First-principles data

DFT-r2SCAN gives LaCo$_2$AsN in Cmcm an enthalpy of formation of -0.74 eV/atom.
DFT-HSE06 predicts that TlY$_2$CuSe$_4$ in Cmcm has an enthalpy of formation of -1.52 eV/atom.
DFT-r2SCAN gives Co$_4$Al$_3$Ge in Pmmm an enthalpy of formation of -0.41 eV/atom.
r2SCAN+rVV10 predicts that K$_3$In$_4$Bi$_4$ in C2/m has an enthalpy of formation of -0.32 eV/atom.
DFT-r2SCAN gives B32 LiIn an enthalpy of formation of -0.36 eV/atom.
DFT-r2SCAN gives Sr2TmTaO6 in Imm2 an enthalpy of formation of -3.47 eV/atom.
r2SCAN+rVV10 predicts that VTe$_2$ (vanadium ditelluride) in C2/m has an enthalpy of formation of -0.45 eV/atom.
DFT-r2SCAN gives Ga4GeO7 in Pmn21 an enthalpy of formation of -1.82 eV/atom.
r2SCAN+rVV10 predicts that La$_2$Sn$_5$ in Cmmm has an enthalpy of formation of -0.69 eV/atom.
DFT-r2SCAN gives Cu$_2$ZnGeTeS$_3$ in P1 an enthalpy of formation of -0.44 eV/atom.
optB86b-vdW gives MgP2 in P63/mmc (no spin) an enthalpy of formation of -0.07 eV/atom.
DFT-r2SCAN gives MgCd$_7$O$_8$ in P3m1 an enthalpy of formation of -1.38 eV/atom.
r2SCAN+rVV10 gives Sn$_2$Si$_2$O$_7$ in P$\bar{1}$ an enthalpy of formation of -2.38 eV/atom.
DFT-r2SCAN gives TiMoB$_2$ in Amm2 an enthalpy of formation of -0.86 eV/atom.
r2SCAN+rVV10 gives Bi$_2$GeS$_4$ in R$\bar{3}$m an enthalpy of formation of -0.34 eV/atom.
DFT-r2SCAN predicts that Y$_9$Al$_5$S$_{21}$ in R3 has an enthalpy of formation of -2.00 eV/atom.
r2SCANh predicts that VSbO$_5$ in Cc has an enthalpy of formation of -1.77 eV/atom.
DFT-PBEsol predicts that θ-dinickel silicide has an enthalpy of formation of -0.58 eV/atom. Measurements on Ni2Si (anti-PbCl2 type, low-temperature form, Pnma) find a formation enthalpy of -132 kJ/mol (298 K).
r2SCAN+U predicts that Li$_6$Ni$_9$FeO$_{20}$ in P$\bar{1}$ has an enthalpy of formation of -1.29 eV/atom.
DFT-r2SCAN gives tetradymite-type Sb2Te2S in R-3m an enthalpy of formation of -0.18 eV/atom.
DFT-r2SCAN gives K$_6$Si$_{10}$O$_{23}$ in Amm2 an enthalpy of formation of -2.82 eV/atom.
DFT-r2SCAN predicts that AgGa2AsSe2 in I-4m2 has an enthalpy of formation of -0.49 eV/atom.
DFT-HSE06 gives wurtzite zinc sulfide in P6$_3$mc an enthalpy of formation of -0.97 eV/atom. As measured, ZnS (phase not stated) has a formation enthalpy of -202.9 kJ/mol, or -1.051 eV/atom (298 K).
optB86b-vdW predicts that HgC$_4$F$_6$ in P$\bar{1}$ has an enthalpy of formation of -0.84 eV/atom.